Computed values

## IrCo2 in C2/m
r2SCAN meta-GGA results
volume: 12 Å³/atom

## rhombohedral CdGaAsS in R3m
HSE06 hybrid DFT results
volume: 24 Å³/atom